Task: estimate the DFT (PBEsol) result for PtNi$_3$Al$_4$ (space group Im$\bar{3}$m, #229).
Answer: V/N 12.5 Å³/atom

Task: estimate the HSE06 hybrid DFT result for KMnCl3 (space group Pm-3m) (-1% biaxial strain in the (111) plane).
Answer: V/N 25.3 Å³/atom